β-Ga2O3 (C2/m) with Ce on 1.67% of the Ga sites (6.3×10²⁰ cm⁻³) (periodic array of neutral dopants, site beside 6 O, at the undoped r2SCAN lattice, no spin-orbit coupling) was studied in DFT-r2SCAN (remark: not checked against measurements; dopant states pin the Fermi level, so the carrier count is an estimate), where its rigid-band EF − E_CBM of the pure host at equal electron concentration equals 0.402 eV and its density of states at the Fermi energy for a rigid-band model of the pristine host with equal electron density equals 7.4e+20 per eV per cm³.
Within LAK on r²SCAN geometries, the F-43m InSb host with tellurium incorporated at 6.25% of the antimony lattice positions (9.0×10²⁰ cm⁻³) (regular array of uncharged dopant atoms, r2SCAN+rVV10-optimized cell of the undoped host, spin-orbit effects omitted) (remark: not checked against measurements) is found to have a rigid-band EF − E_CBM of the pure host at equal electron concentration of 0.999 eV and a density of states at the Fermi energy for a rigid-band model of the pristine host with equal electron density of 4.1e+21 per eV per cm³.